Calculated properties

Compound  Space group  Case  Theory  Remark  Directionally averaged hole effective mass (harmonic mean) [m₀]
GeBi₂Te₄  R3m, no. 160  -  DFT (r2SCAN)  -  0.383
TlF-I  P4/nmm  sheet, 2 layers  GLLB-SC  -  1.128
ScVAs₂Br₂  Pm, no. 6  -  rev-vdW-DF2  doubtful  2.822
TiSnSi₂O₈  P3m1, no. 156  -  DFT (PBE)  -  1.721